- titanium chromium copper oxide Ti15CrCu8O4 (R-3m, #166): r2SCAN shear modulus of elasticity 88 GPa, elastic modulus 223 GPa
- intermetallic Ti2FeNi (Fm-3m, #225): r2SCAN total magnetic moment per atom 0.27 μ_B/atom
- copper nickel oxide Cu2Ni2O5 (P2/c, #13): r2SCAN+U formation energy -0.95 eV atom⁻¹
- PdFeSbO5 (P-1, #2): r2SCAN+U+rVV10 theoretical electronic band gap 0.00 eV
- lanthanum titanium oxide La3TiO6 (P-1, #2): r2SCAN+U B0 126 GPa
- Ba2Al2Te5 (Pc): r2SCAN theoretical Eg^dir 2.13 eV
- ScGe3As5 (P3m1): r2SCAN+rVV10 formation energy -0.35 eV atom⁻¹
- aluminum boride Al2B5 (P63/mmc, #194): r2SCAN total magnetic moment per atom 0.00 μ_B/atom
- Mn2NdLaAs2Te2 (Pmm2, #25): HSE06 (remark: 4f levels left out) theoretical electronic band gap 0.59 eV
- KAu (Fm-3m): HSE06 theoretical electronic band gap 2.57 eV
- Sn2Pb2AuRb2Cs (Pmmn, #59), (010) face: r2SCAN+rVV10 surface energy 0.35 J m-2
- calcium aluminum osmium oxide Ca2AlOsO6 (P21/c, #14): HSE06 theoretical electronic band gap 2.11 eV
- In3As5O12 (I-43m, #217), start: HSE06: GW (G₀W₀@HSE06) theoretical electronic band gap 4.77 eV
- cobalt titanium telluride CoTi2Te5 (P-3m1, #164): r2SCAN+rVV10 highest magnetic moment on any atom 1.93 Bohr magnetons, net magnetization 0.01 T, magnitude of the spin polarisation P at the Fermi energy 16 %, magnetic energy difference ΔE = E_other − EFM (lowest-energy other order) -24 meV per magnetic atom
- strontium copper oxide SrCuO2 (P6/mmm, #191): r2SCAN+U μ₀M (noncollinearity allowed) 0.00 T, m_net per magnetic atom (spins free to rotate) 0.00 Bohr magnetons
- Mg5SiSb2 (I-4m2): r2SCAN total magnetic moment per atom 0.00 μ_B/atom
- lithium copper manganese selenide LiCuMn3Se4 (P-42m, #111): HSE06 theoretical electronic band gap 2.50 eV
- chalcopyrite SnCdSb2, (110) face: r2SCAN+rVV10 surface energy 0.56 J m-2
- Ti3Ta3Mn6Ge5Si (P-62m), double counting: fixed, bands: r2scan, kelvin: 600: r2SCAN+DMFT at 600 K with a fixed double counting, paramagnetic DMFT long-time local moment along one axis in the paramagnetic state, maximum over sites 0.80 Bohr magnetons
- intermetallic TmFePt4 (F-43m, #216), double counting: fixed, bands: pbesol, kelvin: 600: PBEsol+DMFT at 600 K with a fixed double counting (remark: 4f levels left out; 4f moments left out) DMFT magnetic-ion character of the band-edge states (lesser of the two edge values, 0 if there is no gap or a broad band defines it) 0.00 %, average long-lived magnetic moment of the Fe atoms from DMFT 2.90 Bohr magnetons
- HoCCl6 (P-1, #2): r2SCAN+rVV10 formation energy -1.49 eV atom⁻¹
- VPS3 (Pnnm, #58): r2SCAN+rVV10 shear modulus of elasticity 47 GPa, elastic modulus 113 GPa
- YPtAl (P-6m2), (10-11) surface: r2SCAN surface energy 1.16 J m-2
- NaLiC2O4·8H2O (P-1, #2): r2SCAN+rVV10 formation energy -1.20 eV atom⁻¹
- Fe2CaSrAs3P (Pm, #6), double counting: fixed, bands: pbesol, kelvin: 600: PBEsol+DMFT at 600 K with a fixed double counting, paramagnetic DMFT-calculated electronic gap of the paramagnet 0.0 eV, m*/m_band (DMFT) 1.33, γ_DMFT per f.u. 14.8 mJ/(mol K²), DMFT long-time local moment along one axis in the paramagnetic state, maximum over sites 0.33 Bohr magnetons, maximum DMFT instantaneous local moment √⟨m_z²⟩ 1.75 Bohr magnetons
- Ag2CuAsS4 (I-42m): r2SCAN+rVV10 total magnetic moment per atom 0.00 μ_B/atom
- cobalt iridium telluride CoIr2Te4 (Fd-3m, #227): HSE06 theoretical Eg^dir 0.93 eV
- Zn3AuInO5 (P3m1): r2SCAN theoretical density 7.55 g/cm3, energy above the convex hull of competing phases 6 meV per atom, cohesive energy Ec 3.90 eV atom⁻¹
- zirconium silver silicide ZrAg3Si (C2/m, #12): r2SCAN formation energy -0.35 eV atom⁻¹
- SnOS (P-1): r2SCAN+rVV10 formation energy -1.17 eV atom⁻¹
- In2Sb2Te3 (R-3m, #166): rev-vdW-DF2 volume per atom 31.0 Å3/atom
- samarium silver uranium oxide SmAgUO5 (P21/c, #14): r2SCAN volume per atom 14.7 Å3/atom